Si, complex formed by the carbon interstitial and a substitutional carbon impurity, charge 0, spin 1, about D2d symmetry, nucleus: Si with 4 Si at 2.35 to 2.36 Å, 9.24 Å from the atom with the most spin, mean of 8 alike
functional: DFT-HSE06
remark: the isotropic part lacks core polarization
isotropic ²⁹Si hyperfine coupling a: -3.03 MHz
axial ²⁹Si hyperfine coupling b (A∥ = a + 2b): -0.10 MHz

MgO (space group Fm-3m), Ga on Mg's site, charge -1
functional: DFT-r2SCAN
remark: such values missed their lab check, which had only other elements; the frozen core may make Mg's shifts 10 to 20% too large
initial-state Mg 2p binding-energy shift from the perfect crystal (mean over 9 atoms 3.0 Å from the defect's centre): -0.28 eV
initial-state Mg 2p binding-energy shift from the perfect crystal (mean over 2 atoms 4.3 Å from the defect's centre): -0.63 eV

porous methylated silica glass (SiCOH) containing two CH3 groups per three Si (modeled by Si₂₇C₁₈O₄₅H₅₄), reaction Si-O + HBr → Si-Br + H-O of one molecule with one Si-O bond, for one 1.64 Å Si–O bond selected for low transition-state energy, attacked Si coordinated by 3 O and 1 C, leaving O by 2 Si, Si–O–Si angle 133°
functional: transition-state theory on r²SCAN+rVV10
remark: not checked against measurements; the glass is a bond-switching model; rough, as the saddle's unstable mode wasn't resolved; no tunnelling or back reaction
log10 of the prefactor in s⁻¹ (including the zero-point term, 900 °C): 11.5

gas-phase reaction WF6 + cyclo[OSiH2OSiH2OSiH2] → W(OSiH2OSiH2OSiH2F)F5, second reactant: a molecular model of a siloxane ring of three Si; surface modeled: silica
functional: ωB97M-V//ωB97X-D3(BJ)
remark: not checked against measurements
reaction enthalpy at 298 K: -68.5 kJ/mol
Gibbs energy of reaction at 100 °C and 1 bar: -20.3 kJ/mol
Gibbs energy of reaction at 200 °C and 1 bar: -6.1 kJ/mol
Gibbs energy of reaction at 300 °C and 1 bar: 8.2 kJ/mol
Gibbs energy of reaction at 400 °C and 1 bar: 22.4 kJ/mol

clean Ir(111) surface, reaction Ru(tmm)(CO)3 → Ru(tmm)(CO)2* + CO* (Ru(tmm)(CO)3 = tricarbonyl(trimethylenemethane)ruthenium), at a gas pressure of 10 Pa, in a 1.02 nm² simulation cell
functional: transition-state theory on r²SCAN+rVV10
remark: this method missed its lab check on sticking probabilities; the adsorbed molecule has a nearly broken bond
log10 of the prefactor of the reaction from the adsorbed state in s⁻¹ (250 °C): 11.8
log10 of the rate constant of the reaction from the adsorbed state in s⁻¹ (250 °C): 7.4

the reaction Al(CH2CHCH2)I2* → Al(CH2CHCH2)I* + I* on Al/Ni-terminated NiAl(110)
functional: optB88-vdW//rev-vdW-DF2
remark: the same calculation in rev-vdW-DF2 missed its lab check; a bond is so stretched that an adsorbate may be little more than its pieces
activation barrier from the adsorbed reactant: 0.12 eV

isolated slab with 5 metal-atom layers built from bulk ferroelectric Pca21 ZrO₂ in the (111) orientation, bulk P along [001], H₂O surface density of 4 per 46 Å² on each of the two faces
functional: LDA on r²SCAN+rVV10 geometries
remark: the same calculation in r2SCAN+rVV10 missed its lab check; includes the effect of the field from its faces' net charge
energy change from the bare film (per H2O taken up, negative if favorable): -1.521 eV

gas-phase reaction GeMe3(OiPr) → GeMe2(OiPr) + Me
functional: CCSD(T)//PBE0-D3(BJ)
bond dissociation enthalpy at 298 K: 337.8 kJ/mol

amorphous SiO₂ film surface with an areal OH density of 4.1/nm², reaction O-H* + Ru(EtCp)2 → O-Ru(EtCp)* + EtCpH (Ru(EtCp)2 = bis(ethylcyclopentadienyl)ruthenium) at a full inhibitor layer of (diethylamino)trimethylsilane (bound by SiMe3(NEt2) + H* → SiC3H9* + C4H11N; 2.8 per nm²), less one molecule per cell,, at a gas pressure of 10 Pa, in a 1.45 nm² simulation cell
functional: transition-state theory on r²SCAN+rVV10
remark: not checked against measurements; one patch of a glass that a learned potential made; the slab has a lower form; with estimated vibrations
log10 of the rate constant of desorption of the gaseous product in s⁻¹ (250 °C): 6.8
log10 of the reaction probability per collision (250 °C): -22.9

gas-phase reaction ZrI(NMe2)3 → ZrI(NMe2)2 + NMe2
functional: ωB97M-V//PBE0-D3(BJ)
remark: not checked against measurements
bond dissociation enthalpy at 298 K: 382.1 kJ/mol
Gibbs energy of reaction at 298 K and 1 bar: 322 kJ/mol
Gibbs energy of reaction at 500 K and 1 bar: 280 kJ/mol
Gibbs energy of reaction at 700 K and 1 bar: 239 kJ/mol

reaction Co(CH3NC(CH3)NCH2)(Me-amd)* → Co(Me-amd)* + CH3NC(CH3)NCH2* on Al/Co-terminated CoAl(110), Me-amd: N,N'-dimethylacetamidinate
functional: optB88-vdW//rev-vdW-DF2
remark: the same calculation in rev-vdW-DF2 missed its lab check; only an estimate, as no saddle converged
activation barrier from the adsorbed reactant: 0.39 eV

the reaction CH3NH2* → CH2NH2* + H* on Hf/N-terminated HfN(100)
functional: harmonic transition-state theory on r²SCAN+rVV10//rev-vdW-DF2
remark: the same calculation in rev-vdW-DF2 missed its lab check on barriers; the program warned about an electronic state
log10 of the forward rate constant in s⁻¹ (200 °C): -1.0
log10 of the forward rate constant in s⁻¹ (300 °C): 1.3
log10 of the forward rate constant in s⁻¹ (400 °C): 2.9
log10 of the backward rate constant in s⁻¹ (300 °C, per site at unit coverages): -2.8
log10 of the reaction probability per collision from the gas (300 °C): -4.0

Σ21 (4-21)[11-2] symmetric tilt grain boundary in fcc Rh
functional: r²SCAN + Landauer transport
remark: this method missed its lab check
specific resistance: 0.316 fΩ m²
mean electron reflection probability: 42.6 %
Landauer conductance per area: 1.347 ×10¹⁵ S/m²

the gas-phase dissociation B(OiPr) → B + OiPr
functional: PBE0-D3(BJ)//ωB97X-D3(BJ)
remark: not checked against measurements
bond dissociation energy at 0 K: 6.21 eV

step Al(CH₃)* + H* ⟶ CH₄* + Al* on the mixed Al/Ir-terminated IrAl(110) slab
functional: optB88-vdW//rev-vdW-DF2
remark: the same calculation in rev-vdW-DF2 missed its lab check
activation barrier from the separately adsorbed reactants: 2.03 eV

an isolated pair of neutral Sc and As atoms, lowest electronic state found, positive if the As end is positive
functional: scalar-relativistic r²SCAN
dipole moment (2 Å apart): -5.86 D
dipole moment (2.2 Å apart): -6.59 D

gas-phase dissociative electron attachment e⁻ + RuCp(allyl) → RuCp + allyl⁻
functional: B2GP-PLYP-D3(BJ)//ωB97X-D3(BJ)
remark: not checked against measurements
thermochemical threshold energy at 0 K: 3.63 eV

α-Al2O3 (space group R-3c), vacancy of Al next to interstitial H, in its lowest form at each charge
functional: HSEsol
remark: the spin is unsure; not checked against measurements
transition level above valence band (0/-1): 1.32 eV
pressure coefficient of the transition level's height above the valence band (0/-1): 1 meV/GPa
pressure coefficient of the transition level's depth below the conduction band (0/-1): 48 meV/GPa

amorphous multicomponent oxide with In, Ga and Zn cations in a mole ratio of 3:1:2, Zn atom (bonded to 4 O; 2.35 Å from the defect) at interstitial H (charge +1; as a hydroxyl; nearest metals Zn at 2.3 Å, Zn at 2.3 Å, Zn at 2.5 Å, In at 2.6 Å and In at 2.7 Å)
functional: DFT-r2SCAN
remark: such values missed their lab check; a learned potential made the glass; the sign means little, as η is near 1
quadrupole coupling C_Q of ⁶⁷Zn: -23.2 MHz
field-gradient asymmetry η: 0.93

the reaction CHOH* → CH* + OH* on Al-terminated Al3Ti(110)
functional: RPBE//rev-vdW-DF2
remark: not checked against measurements
reaction energy (each species adsorbed separately): -1.83 eV

H-capped Si₀.₅Ge₀.₅(100)-(2×1) (one H per dimer atom) after uptake of 1.6 HCl per nm², reaction HCl(g) → HCl(surface, split or whole), 1.23 nm² surface cell
functional: rev-vdW-DF2//r²SCAN+rVV10
remark: r2SCAN+rVV10 missed its lab check on metals; a rebuilt layer, which a real surface needn't reach; one random arrangement of the alloy
mean reaction energy (from zero up to this coverage): -0.90 eV
mean reaction energy (from 0.8 per nm² up to this coverage): -0.87 eV

H₃PO₄-mediated Ge–O cleavage of GeF₃-OSiH₃ in water (cluster model for the oxide of SiGe), associative attack at 1 molar etchant, with 3 more water molecules included explicitly
functional: ωB97M-V/SMD//B3LYP-D4
remark: this method missed its lab check
Gibbs energy of the fifth transition state relative to the separated reactants (Ge-O breaks, 25 °C): 1.5 kJ/mol
Gibbs energy of the product complex relative to the separated reactants (25 °C): -17.2 kJ/mol

low-density amorphous InGaZnO₄ (5.24 g/cm³), O atom (bonded to 2 In and 1 Ga at 1.89 to 2.22 Å), no defects, quench #1
functional: HSE06 on r²SCAN geometries
remark: such values missed their lab check; a learned potential made the glass
quadrupole coupling C_Q of ¹⁷O: 5.53 MHz

cyclic surface species [CH₂CH₂CH₂CH₂CH₂CH₂] on the Al termination of RuAl(100)
functional: r²SCAN+rVV10//rev-vdW-DF2
remark: the same calculation in rev-vdW-DF2 missed its lab check on binding energies
harmonic free energy of adsorption at 10 Pa (200 °C): 0.65 eV
harmonic free energy of adsorption at 10 Pa (300 °C): 0.86 eV
harmonic free energy of adsorption at 10 Pa (400 °C): 1.07 eV

a Si dangling bond (backed by three N) near the interface of Si3N4 on the polar faces of Al0.25Ga0.75N, 1.0 Å into the amorphous Si3N4 from interface 2, the N face, (000-1), of Al0.25Ga0.75N against Si3N4, total charge 0, reaction: Si• + HF → Si-F + H
functional: r²SCAN+rVV10
remark: one path at one site in one model; the released atom ends up bonded, not free; not checked against measurements
reaction energy from separated reactants to separated products: -0.85 eV

reaction MoCp2* → Mo(cyclo[CCHCHCHCH])(Cp)* + H* on Mo(111)
functional: optB88-vdW//rev-vdW-DF2
remark: the same calculation in rev-vdW-DF2 missed its lab check
activation barrier from the adsorbed reactant: 0.68 eV

orthorhombic MoGe₂, crystal structure from r2SCAN, cell edges b, a, c in order of increasing length
functional: DFT-PBEsol
product ρλ of resistivity and mean free path (constant mean free path, along a): 86.4 ×10⁻¹⁶ Ω m²
product ρλ of resistivity and mean free path (constant mean free path, along b): 65.9 ×10⁻¹⁶ Ω m²
product ρλ of resistivity and mean free path (constant mean free path, along c): 81.2 ×10⁻¹⁶ Ω m²
product ρλ of resistivity and mean free path (constant mean free path, from the conductivity's mean over directions): 76.8 ×10⁻¹⁶ Ω m²

otherwise clean GaAs(001) with the β2(2×4) reconstruction, reaction C2H5* → H* + C2H4(g) (β-hydride elimination; the group's β H atom goes to a surface As atom that is bonded to its site) at a threefold atom at the trench's edge and the dimer atom that it bears (Ga-C2H5 and bare As), 2.55 nm² surface cell
functional: r²SCAN+rVV10
H-As distance at the transition state (a bond that the reaction forms): 1.61 Å
C-H distance at the transition state (a bond that the reaction breaks): 1.79 Å
Ga-C distance at the transition state (a bond that the reaction breaks, shorter of two): 2.05 Å
Ga-C distance at the transition state (a bond that the reaction breaks, longer of two): 2.91 Å
lower bound on the transition state's imaginary frequency: 698 cm-1

NbN (space group P-6m2), cobalt diffusion by exchange with a vacancy, replacing niobium, with a niobium-site vacancy as its partner
functional: DFT-r2SCAN
remark: not checked against measurements
solute-vacancy binding energy (positive if they attract): 0.49 eV

O-vacancy defect near the interface between Al₂O₃ and Al₀.₂₅Ga₀.₇₅N(0001), 1.1 Å into the amorphous Al2O3 from interface 1, the Ga face, (0001), of Al0.25Ga0.75N against Al2O3, at a site bonded to 2 Al + 1 Ga, Fermi level at the VBM of Al0.25Ga0.75N, against O2 molecules
functional: DFT-r2SCAN
remark: one site in one model; not checked against measurements
formation energy (charge +1): 3.73 eV
formation energy (charge 0): 5.72 eV

single interstitial Ru atom in a-HfO₂, charge state q = +3, electron chemical potential at midgap, average over the cells' most stable sites
functional: DD-PBE0 on r²SCAN geometries
remark: not checked against measurements; a learned potential made the glass
solution energy (against a free Ru atom): -2.85 eV

gas-phase MoI₄···AlH(CH₃)₂ adduct formed prior to ligand exchange to MoHI₃ and Al(CH₃)₂I, 2S+1 = 3
functional: PBE0-D3(BJ)//ωB97X-D3(BJ)
remark: not checked against measurements
enthalpy at 298 K relative to the separated reactants: -28.6 kJ/mol